At the r2SCAN with HSE06 band edges level, a substitutional Cl impurity at the O site (Cl(O)) in minrecordite CaZn(CO₃)₂ shows a spectral width of the emission at T = 300 K (h⁺ capture, initial q = 0) of 1.07 eV.

At the r²SCAN level, a (021) slab of Mn₃B [#63] (Mn-terminated, with MnB beneath) shows a scalar surface stress ½ Tr f (positive if tensile) of 0.8 N/m.

At the HSE level, a C–N defect pair (C(Al)–N(O)) in alpha-aluminum oxide [#167] (remark: C_Al–N_O(-6) can rearrange into a lower defect; C_Al–N_O(-6) has rearranged away from the named sites; some electrons of C_Al–N_O(-6) may be the host's own; C_Al–N_O(-6) may not be converged; the host may rearrange around C_Al–N_O(-6); shallow levels aren't counted) shows a q_min (most negative stable charge) of -6 e.

According to r2SCAN+rVV10 with HSE06 band edges, a substitutional Ho impurity at the Cd site (Ho(Cd)) in Mg₂Cd₃TeS₄ [#119] (2a site (0, 0, 0), most favorable growth conditions for the defect) has a formation energy (charge +1, Fermi level at VBM) of 0.14 eV and a formation energy (charge 0, Fermi level at VBM) of 1.88 eV.

According to r2SCAN+rVV10 with HSE06 band edges, a substitutional Sn impurity at the Sb site (Sn(Sb)) in orthorhombic antimony triselenide [#62] (Wyckoff 4c, x = 0.36, y = 0.25, z = 0.96, in the chemical potential limit that most favors the defect) (remark: further charges may be stable) has a formation energy (charge +1, Fermi level at VBM) of 0.04 eV, a formation energy (charge 0, Fermi level at VBM) of 0.56 eV and a formation energy (charge -1, Fermi level at VBM) of 0.95 eV.

At the r2SCAN+rVV10 with HSE06 band edges level, As on Se's site in rock-salt BaSe [Fm-3m] shows an emission FWHM at 300 K for electron capture in charge state 0 of 0.36 eV.

At the r2SCAN with HSE06 band edges level, a Sc vacancy (V(Sc)) in Cu₂ScInO₄ [#164] (remark: further charges may be stable) shows an unpaired-electron count n_unp at a net charge of -2 of 1 and an unpaired-electron count n_unp at a net charge of -3 of 0.00.

According to r²SCAN, the (001) surface of La3Ta2N5S2 [I4/mmm] (ending in S over La) has a surface energy σ of 0.4 J/m².

At the r²SCAN level, the (100) surface of BiNbO4 [C2/c] (ending in half a plane of Bi over O) shows a Bi surface-atom displacement along the outward normal, referenced to the slab center of -0.52 Å.

According to r²SCAN, a Be–N defect pair (Be(In)–N(P)) in zinc blende indium(III) phosphide [#216] has a binding energy Eb for (Be(In)–N(P))[−1] formed from Be(In)[−1] + N(P)[0] (positive = bound) of -0.13 eV.

At the r²SCAN level, the (010) surface of Co3Al2Si3 [P-1] (ending in Si over Al) shows a work function φ of 4.5 eV.

According to r²SCAN, a (311) slab of AlCr₅Se₈ [#216] (terminated by Se (out of 3 Se), with Se, Al, 2 Cr (out of 3 Cr) and Cr beneath, from the bulk band edges) has an electron affinity (EA) of 4.7 eV.

At the HSE level, Mg on Li's site in LiCuCO3 [P21/c] shows a (+1/−1) charge transition level above the VBM of 2.35 eV and a (+1/−1) charge transition level below the CBM of 1.21 eV.

At the HSE level, Mn at an interstitial site (Mnᵢ) in polar orthorhombic hafnia [#29] shows a (+1/0) charge transition level above the VBM of 4.57 eV, a (+1/0) charge transition level below the CBM of 1.51 eV, a (0/−1) charge transition level above the VBM of 4.64 eV, a (0/−1) charge transition level below the CBM of 1.45 eV, a (−1/−2) charge transition level above the VBM of 5.51 eV and a (−1/−2) charge transition level below the CBM of 0.57 eV.

At the r²SCAN level, a (11-20) slab of hexagonal gallium(III) nitride (GaN-terminated, with GaN beneath) shows a surface energy σ of 2.0 J/m².

At the r²SCAN level, a (101) slab of tetragonal barium molybdate (Ba-terminated, with O beneath) shows a Ba surface-atom displacement along the outward normal, referenced to the slab center of -0.28 Å.

According to r²SCAN, a random solid solution of Sn₀.₃₆₇Zn₀.₆₃₃O [#186] (remark: The cell didn't keep the structure that is given, since its atoms moved up to 1.8 Å from their sites, the atoms of one kind of site moved 0.42 Å together and it was strained by 6%, so its values are those of a distorted form) has a ⟨Zn–O⟩ bond length of 2.03 Å and a ⟨Sn–O⟩ bond length of 2.47 Å.

At the r2SCAN with HSE06 band edges level, a substitutional Co impurity at the Si site (Co(Si)) in 4H-silicon carbide (Wyckoff position 2b at (1/3, 2/3, 0.25), growth conditions that minimize the defect formation energy) shows a defect formation energy at mid-gap of 3.84 eV.

According to r2SCAN with HSE06 band edges, Fe on Ta's site in Sr3Ta6Si4O26 [P-62m] (remark: further charges may be stable) has a (+2/0) charge transition level above the VBM of 1.01 eV, a (+2/0) charge transition level below the CBM of 3.70 eV, a (0/−1) charge transition level above the VBM of 1.75 eV, a (0/−1) charge transition level below the CBM of 2.95 eV, a (−1/−2) charge transition level above the VBM of 2.00 eV and a (−1/−2) charge transition level below the CBM of 2.71 eV.

At the r²SCAN level, a (101) slab of Nb₂P₅ [#62] (terminated by half a layer of P, with Nb beneath) shows a work function φ of 4.6 eV.

At the r2SCAN+rVV10 with HSE06 band edges level, a Be interstitial (Beᵢ) in ZnBeTe₂ [#31] (defect formation energy minimized over growth conditions) shows a defect formation energy at mid-gap of 3.47 eV.

At the r²SCAN level, Rb₂Os₃O₅Cl₇ [#15] shows a SOC-corrected cohesive energy of 4.07 eV/atom.

At the r2SCAN+rVV10 level, Ba₆Rh₂Cu [#12] shows a formation enthalpy of -0.1 eV/atom.

At the r²SCAN level, a neutral Cu vacancy (V(Cu)) in Cu₅Ag₂ [#12] (Cu-rich chemical potentials, position 4i, (x, y, z) = (0.46, 0, 0.28)) shows an E_f (unrelaxed) of 0.96 eV and a Δμ_tot of 0.0 Bohr magnetons.

At the DD-RSH-CAM level, a substitutional Li impurity at the Zn site (Li(Zn)) in inverse spinel zinc orthostannate [#91] (on the 4a site, fractional coordinates 0, 0.22, 0) shows a (+1/0) charge transition level above the VBM of 1.47 eV, a (+1/0) charge transition level below the CBM of 3.34 eV, a (0/−1) charge transition level above the VBM of 1.94 eV and a (0/−1) charge transition level below the CBM of 2.87 eV.

According to r²SCAN, a (001) slab of β-copper(II) pyrovanadate (Cu-terminated, with O beneath) has an on-site magnetic moment μ of the outermost Cu atoms of 0.58 Bohr magnetons.

At the r2SCAN with HSE06 band edges level, Cr on Si's site in KSi2P3 [C2/c] (site 8f at 0.22 0.44 0.63) (remark: further charges may be stable) shows a ZPL energy for electron capture by the +1 charge state of 1.03 eV, a reorganization energy for electron capture by the q = +1 defect of 0.22 eV, a mean phonon energy ħω for electron capture at q = +1 of 42 meV, a Huang–Rhys factor (lower bound) for electron capture in the +1 charge state of 5.3, a configuration-coordinate crossing-point barrier for electron capture by the +1 charge state of 0.74 eV and an emission peak energy for radiative electron capture in charge state +1 of 0.81 eV.

According to r²SCAN, paired B-on-Cu and Cu-on-B antisites in chalcopyrite CuBSe₂ (charge: 0) has an energy cost of swapping two nearby atoms of 2.21 eV.

According to r²SCAN, a dilute In solute in MnCu3 [Pm-3m] (remark: it replaces Mn; with a chemical potential of -0.18 eV for the replaced atom) has a heat of solution ΔH_sol from the pure element of -0.15 eV.

According to r²SCAN, a Hf–vacancy defect pair (Hf(Si)–V(Si)) in alpha-quartz silicon dioxide (remark: the host may rearrange around Hf_Si–v_Si(-1); Hf_Si–v_Si(-4) can rearrange into a lower defect; Hf_Si–v_Si(-4) has rearranged away from the named sites; Hf_Si–v_Si(-4) may not be converged; Hf_Si–v_Si can rearrange into a lower defect) has a (−1/−4) charge transition level above the VBM of 4.95 eV.

According to r2SCAN+U, the (010) surface of BaCo3O6 [C2/m] (ending in CoO2 over BaCoO2) has a position of filled surface states above the valence band edge of 0.37 eV, an energy of the lowest unoccupied surface state below the CBM of 0.27 eV and a scalar surface stress ½ Tr f (positive if tensile) of -1.1 N/m.

According to r2SCAN+rVV10, a (100) slab of Rb₂CuBr₂Cl₂ [#64] (Br-terminated, with Rb beneath, from the bulk band edges) has an electron affinity (EA) of 4.6 eV.